α-gallium sesquioxide (space group R-3c, no. 167), neutral oxygen vacancy, oxygen-rich, 40 atoms/cell
functional: MACE-MPA-0 (machine-learned potential)
formation energy E<sub>f</sub>: 4.85 eV

ordered Mg<sub>0.5</sub>Cd<sub>0.5</sub>Se (space group I-42d, no. 122), (110) surface, film thickness 4.2 Å
functional: GGA-PBEsol
CBM depth below vacuum: 3.66 eV